First-principles data

* h-boron nitride in P6₃/mmc, Al_B defect, at the measured lattice, charge -1, spin 1/2, about Cs symmetry, nucleus: B with 3 N at 1.49 to 1.50 Å, with the most spin: PBEsol on HSE06 geometries (remark: this charge is never the stable one) isotropic ¹¹B hyperfine coupling a 42.6 MHz, axial ¹¹B hyperfine coupling b (A∥ = a + 2b) 18.9 MHz, quadrupole coupling eQVzz/h of ¹¹B 1.33 MHz, net spin on the atom (in its Voronoi cell) 0.299 electrons